First-principles data

Calculations on the vacancy–H complex (V$_{\mathrm{Mg}}$–H$_{\mathrm{i}}$) in rocksalt magnesium oxide (charge +1, spin 1, about Cs symmetry, nucleus: Mg with 6 O at 2.00 to 2.23 Å, 4.81 Å from the atom with the most spin) with DD-PBE0 on HSE06 geometries (remark: HSE06, which gave the structure, may spread the hole too far) yield a quadrupole coupling eQVzz/h of ²⁵Mg of 6.00 MHz and a net spin on the atom (in its Voronoi cell) of 0.008 electrons.